DFT results

Task: estimate the r²SCAN+rVV10 result for an inhibitor layer of acetic acid (bound by AcOH + OH* → C2H3O2* + H2O) on amorphous SiO2 with 4.1 OH per nm² (1.45 nm² cell) (remark: this method missed its lab check on layers' densities and losses; one patch of a glass that a learned potential made; the slab has a lower form).
Answer: saturated surface coverage, with filling stopped when sites run out or the energy gain per further molecule is more than 0.5 eV below that of the first 3.4 molecules per nm²